Computed values

aqueous conversion of [Pb(C6H5O7)(H2O)2]⁻ (roughly square pyramidal, singlet, ligand bound by 1 alcohol OH and 2 carboxyl O, protonated at coordinated alcohol O) to [Pb(C6H5O7)(H2O)]⁻ (seesaw, singlet, ligand bound by 1 alcohol OH and 2 carboxyl O, protonated at coordinated alcohol O), balanced by liquid water; ligand, in any protonation state: citrate
functional: PBE0-D3(BJ)/SMD//B3LYP-D4 with no outer waters
remark: not checked against measurements
standard free energy change ΔG° at 25 °C: -4.9 kJ mol⁻¹

CH₂-bridged OSG (SiCOH) with CH₂ at 25% of the bridging sites (modeled as Si₃₂C₁₆O₄₈H₃₂), reaction Si-O + HCl → Si-Cl + H-O of one molecule with one Si-O bond, at the saddle point, single site chosen for low TS energy (bond length 1.63 Å, attacked Si bound to 3 O and 1 C, leaving O bound to 2 Si at 130° to the reacting bond)
functional: r²SCAN+rVV10
remark: the glass is a bond-switching model; the attacked bond doesn't fully break
Bader charge on the attacked Si atom: 3.07 e
Bader charge q(O) of the leaving atom: -1.55 e
Bader effective charge of the Cl atom originating from the molecule: -0.72 e
AIM charge on the hydrogen atom being transferred: 0.65 e

monoclinic hafnia (P2₁/c), titanium at an interstitial site, charge +1, spin 1/2, about Ci symmetry, nucleus: O with 1 Ti at 2.05 Å and 3 Hf at 2.08 to 2.19 Å, 2.05 Å from the atom with the most spin, mean of 2 alike
functional: DFT-HSE06
¹⁷O principal hyperfine coupling constant (smallest in magnitude): -2.34 MHz
¹⁷O A-tensor eigenvalue of intermediate magnitude: 2.70 MHz
oxygen-17 hyperfine interaction tensor eigenvalue farthest from zero: 4.05 MHz
core contribution to the ¹⁷O Fermi contact term: 0.37 MHz

the transition state in the aqueous cleavage of the Y-O bond of Y(OH)2(H2O)-OSi(OH)3 (a cluster model of a silicate of Y) by water, 3 further explicit waters, in pure water, hydrolysis; at this point: Y-O breaks
functional: ωB97M-V/SMD//B3LYP-D4
Y-O Wiberg bond order (bond to the leaving group): 0.08
partial charge on the central Y from IAO population analysis: 1.55 e
intrinsic atomic orbital (IAO) charge of the departing oxygen: -1.05 e

bare W(110), reaction Mo(MeCp)(CO)2(NO) → O* + C8H7MoNO2* (Mo(MeCp)(CO)2(NO) = dicarbonyl(methylcyclopentadienyl)(nitrosyl)molybdenum) at a full inhibitor layer of aniline (bound by aniline → C6H6N* + ½ H2; 2.0 per nm²), less one molecule per cell,, 1.48 nm² cell
functional: optB88-vdW//r²SCAN+rVV10
remark: not checked against measurements
ΔETS (vs. separated reactants): -5.01 eV
barrier height measured from the adsorbed state: 0.43 eV
energy change of reaction from isolated reactants to adsorbed products: -8.32 eV

WCp2H2 adsorbed on hydroxylated α-Al2O3(0001), with 15.3 bridging OH per nm², coverage 0.73 per nm², intact
functional: RPBE-D3//r²SCAN+rVV10
remark: not checked against measurements
adsorption energy E_ads (negative = exothermic): -1.05 eV

free pair of neutral helium and tungsten atoms, pair energy minus the sum of the isolated-atom energies, lowest state found
functional: scalar-relativistic CCSD(T)
remark: not checked against measurements
two-body interaction energy at 0.35 Å separation: 671.1 eV
two-body interaction energy at 0.4 Å separation: 474.6 eV
two-body interaction energy at 0.45 Å separation: 342.5 eV
two-body interaction energy at 0.5 Å separation: 251.2 eV

indium(III) phosphide, phosphorus interstitial, charge +2, spin 1/2, about C3v symmetry, nucleus: P with 3 P at 2.34 Å and 3 In at 2.91 Å, part of the defect and with the most spin
functional: DFT-HSE06
remark: this charge is never the stable one; the isotropic part lacks core polarization
³¹P A-tensor principal component of least magnitude: 311 MHz
³¹P principal hyperfine coupling constant (intermediate in magnitude): 311 MHz
³¹P A-tensor principal component of greatest magnitude: 860 MHz